Within PBEsol, KGe₂Br₅ (space group I4/mcm, No. 140) (on the lattice of KSn2Br5) is found to have a hole mass (harmonic mean over directions) of 1.539 m_e.
zinc-blende AlP (space group F-43m, No. 216) was studied in PBE+D4, where its hole mass (harmonic mean over directions) equals 0.355 m_e.
Experimentally, TiO2 (anatase, I41/amd) has a hole mass of 0.8 m_e. Within GFN1-xTB (tight binding), α-PbO2-type TiO₂ is found to have a hole mass (harmonic mean over directions) of 1.084 m_e.
Within PBE, α-NaOH (+5.4% shear strain between [100] and [010]) (remark: doubtful) is found to have a hole mass (harmonic mean over directions) of 1.421 m_e.
Zn₄Te₃S (space group P-43m, No. 215) was studied in rSCAN, where its hole mass (harmonic mean over directions) equals 0.253 m_e.
Measurements on Mg2Pb (Fm-3m) at ambient pressure find a hole mass of 0.35 m_e. Within mBJ, antifluorite Mg₂Pb (at 6 GPa) (remark: doubtful: the gap is so narrow that the bands may be inverted) is found to have a hole mass (harmonic mean over directions) of 0.138 m_e.
Within PBEsol, YInGa₂O₆ (yttrium indium gallium oxide) (space group Cm, No. 8) (remark: doubtful) is found to have a hole mass (harmonic mean over directions) of 1.507 m_e.
Mg₂SnTiO₆ (magnesium tin titanium oxide) (space group P4mm, No. 99) was studied in PBE (remark: doubtful), where its hole mass (harmonic mean over directions) equals 4.259 m_e.
Al₄Se₃S (space group P3m1, No. 156) (on the lattice of Ga4Se3S) was studied in LDA, where its hole mass (harmonic mean over directions) equals 0.405 m_e.
AlB3N4 (space group Imm2) (at 4.5 GPa) was studied in r2SCAN+D3(BJ) (remark: doubtful), where its hole mass (harmonic mean over directions) equals 1.089 m_e.
SnGe₂O₆ (space group C2, No. 5) (+1% biaxial strain in the (010) plane) was studied in LDA (remark: doubtful: it relaxed to a cell whose proportions differ from the given one's by over 8%), where its hole mass (harmonic mean over directions) equals 2.829 m_e, its energy relative to the unstrained cell equals 0.671 meV/atom and its mean in-plane stress, positive in tension equals 0.823 GPa.
CuGaW2O8 (space group C2/c) (+2% biaxial strain in the (100) plane, other dimensions held) was studied in PBEsol, where its hole mass (harmonic mean over directions) equals 2.276 m_e, its energy relative to the unstrained cell equals 9.415 meV/atom and its mean in-plane stress, positive in tension equals 7.197 GPa.
double perovskite LiSr₂ReO₆ (space group Fm-3m, No. 225) (+3% uniaxial strain along [111], other dimensions held) was studied in r²SCAN (remark: doubtful), where its hole mass (harmonic mean over directions) equals 1.673 m_e.
Within GFN1-xTB (tight binding), a 2D sheet of W₂MoS₆ (tungsten molybdenum sulfide) (-1% biaxial strain in its plane) is found to have a hole mass (harmonic mean over directions) of 0.786 m_e, an energy relative to the unstrained cell of 2.444 meV/atom and a mean in-plane stress, positive in tension of -1.335 N/m.
YSc2InN4 (space group R-3m) (-1.2% uniaxial strain along [0001]) was studied in PBEsol, where its hole mass (harmonic mean over directions) equals 0.530 m_e, its energy relative to the unstrained cell equals 1.895 meV/atom and its uniaxial stress, positive in tension equals -3.918 GPa.
Within revPBE, In₆P₅As (space group P3m1, No. 156) is found to have a hole mass (harmonic mean over directions) of 0.131 m_e.